Simulation summary

| Crystal | Space group | Case | Method | Remark | Work function [eV] |
|---|---|---|---|---|---|
| Ru2CuAl6 | C2/m | (100) surface, 16.7 Å film | PBEsol | - | 3.97 |
| Ag$_3$Al$_5$ (110) surface | P4/mmm | t$_{film}$ = 6.1 Å | r2SCAN | doubtful | 4.34 |
| MgYNi2Si2 | P-3m1 | (10-10) surface, 13.9 Å film | HSE06 | - | 4.63 |
| Zr$_3$C$_2$N | - | (10-10) surface slab, t$_{film}$ ≈ 8 Å, surface ∥ parent {211}_cubic, outermost C → O | r2SCAN | - | 3.54 |
| YMn2Si2 | I4/mmm, no. 139 | (100) facet, 3.8 Å thick layer | vdW-DF-C09 | - | 4.09 |
| Cu$_2$Al (10-10) surface | P-3m1 | t$_{film}$ = 10.7 Å | r2SCAN | - | 4.52 |
| CeC2 | - | (110) film, about 10 Å thick | PBEsol | - | 2.67 |
| TaPd$_2$ (001) surface | I4/mmm | t$_{film}$ = 16.7 Å | optPBE-vdW | - | 5.24 |
| TaPdNiTe$_3$ | - | neutral point defect Va$_{Ta}$ in a sheet, 36-atom supercell | r2SCAN | - | 4.70 |
| ordered Hf$_{0.8}$Ti$_{0.2}$C | - | (100) surface slab, ≈7-Å-thick layer, film plane {310} in the underlying cubic frame | SOGGA | - | 3.55 |
| silver(II) hexafluoroantimonate | P-1 | two-dimensional structure, 2-layer-thick film | rVV10 | - | 9.71 |
| ScHfRhZn (110) surface | P4mm | t$_{film}$ = 4.6 Å | r2SCAN+SOC | - | 3.87 |